DFT results

crystal  symmetry  system  method  remark  formation energy [eV/atom]  experiment
Cd3BeS2Se2  Cmm2  -  PBEsol  -  -0.65  -
4H-silicon carbide  -  initially P63mc, polymorph 2  PBEsol  -  -0.27  formation enthalpy -66.6 kJ/mol (4H)
ordered Cd0.5Hg0.5Se0.5Te0.5  P3m1  -  PET-OMat-S (machine-learned potential)  -  -0.33  -
Mo2HfCN2  I4/mmm  -  PET-OMat-S (machine-learned potential)  -  -0.49  -
Pb2InNbO6 (lead indium niobate)  Amm2  -  PBEsol  -  -1.83  -
Ba2HfNbO6  P4/mmm  -  r2SCAN  doubtful: it includes the strain energy of another functional's geometry  -3.44  -
NaLiNb2O6  R3  -  PW91  doubtful: it includes the strain energy of another functional's geometry  -2.61  -
Hf2Si2PBr  P4mm  -  PBE  -  -0.71  -
ordered PbSe0.5Te0.5  P3m1  -  r2SCAN  -  -0.44  -
AgCuMn2Sb2  P-4m2  -  PBEsol  -  0.19  -
KLaZr2O6  Pmm2  -  r2SCAN  -  -3.49  -
Eu3Ga3Sn4  I-43d  -  PBE+U  -  -0.47  -
SiIn  Fm-3m  -  PW91  doubtful: it includes the strain energy of another functional's geometry  0.43  -
rutile tin dioxide  -  -  TPSS  doubtful: it includes the strain energy of another functional's geometry  -1.72  formation enthalpy -577.6 kJ/mol (298 K)
Ru2FePb  Fm-3m  -  AM05  -  0.41  -
PrNiIn3Sn  Cmcm  -  PBE  -  -0.37  -
HfTiTaN3  P-3m1  P-3m1 chemical order, 33% hetero-pairs  r2SCAN  -  -1.60  -
ordered Sc0.5Ga0.5N  P4/mmm  -  PBE  -  -0.88  -
ZrTi5N6  C2/m  -  PBEsol  -  -1.92  -
Ti2CN  Cm  -  PBE  doubtful: it includes the strain energy of another functional's geometry  -1.37  -
Sn4S5Se3  Cm  Cm order with 54% unlike pairs  r2SCAN+D3(BJ)  doubtful: it includes the strain energy of another functional's geometry  -0.53  -
ZrTiSi2  Pmc21  -  PBEsol  -  -0.90  -
Cu3SSe2  P3m1  -  PBE  -  -0.16  -
Al5YN6  P4/mmm  -  LDA  -  -1.47  -